Compound  Symmetry  System  Method  Result
GeBi2S2Te2  Pmm2  -  OFR2  calculated band gap Eg 0.0 eV
UNa2F8  I4/mmm  -  TASK  calculated band gap Eg 3.8 eV
Sr2MgPd4Sb3  P-4m2  +2.4% biaxial strain in the (100) plane  DFT (PBEsol)  near-Fermi-level density of states (DOS, window half-width ≈ 0.2 eV) 0.431 states/eV per atom; direction-averaged in-plane stress σip (positive for tension) 3.273 GPa
Be4CdS3Te2  Imm2  sheared by +3.38% between the [001] and [100] axes  PET-MAD-S 1.6 (machine-learned potential)  strain-induced change in total energy 3.423 meV atom⁻¹; stress in shear 1.632 GPa